First-principles data

dielectric-dependent r²SCAN hybrid on r²SCAN geometries predicts that Ge on Si's site at the Frank partial of interstitial type in Si (Fd-3m) (Burgers vector 1/3⟨111⟩, line along ⟨110⟩, fault plane (111), core structure: 5/7 ring, with every atom fourfold, one defect per 15.4 Å of line) (remark: the same calculation in r2SCAN missed its lab check) has a binding energy to the dislocation (positive if they attract, charge 0) of 0.13 eV.